{"compound": "AlNi", "space_group": "No. 221", "system": "pair of substitutional Si on the Al site and off-centre substitutional O on the Ni site, CsCl prototype, 108 sites in the supercell, d = 3.79 Å, site distance 4.75 Å, common host neighbours: 1, 4 Al + 1 Ni around O", "method": "r2SCAN meta-GGA", "shortest O-Al distance [Å]": 1.95, "displacement of O off the lattice site [Å]": 1.20}